Calculated properties

CoNi3P2 [Ibam] | r2SCAN meta-GGA | mean Bader charge (Co): 0.12 e | mean Bader charge (Ni): 0.23 e | mean Bader charge (P): -0.41 e
Ba3Ag2Zn4 [C2/m] | r2SCAN meta-GGA | mean Bader charge (Ba): 1.19 e | mean Bader charge (Ag): -0.83 e | mean Bader charge (Zn): -0.48 e
C12H10CrO6 [P2_1] | r2SCAN+rVV10 | mean Bader charge (Cr): 1.18 e | mean Bader charge (H): 0.09 e | mean Bader charge (C): 0.42 e | mean Bader charge (O): -1.19 e
BaIn4Ga3 [P4/mmm] | r2SCAN meta-GGA | mean Bader charge (Ba): 1.23 e | mean Bader charge (In): -0.01 e | mean Bader charge (Ga): -0.40 e
Ni2Te [P-3m1] | r2SCAN+rVV10 | mean Bader charge (Ni): 0.00 e | mean Bader charge (Te): 0.00 e
AcI3 [P63/m] | r2SCAN+rVV10 | mean Bader charge (Ac): 2.05 e | mean Bader charge (I): -0.68 e
Rb3Tl2PaSe6 [C2/m] | r2SCAN+rVV10 | mean Bader charge (Rb): 0.79 e | mean Bader charge (Tl): 0.67 e | mean Bader charge (Pa): 2.17 e | mean Bader charge (Se): -0.98 e
Sc6Zr3In [P2_1/m] | r2SCAN meta-GGA | mean Bader charge (Sc): 0.97 e | mean Bader charge (Zr): -1.38 e | mean Bader charge (In): -1.68 e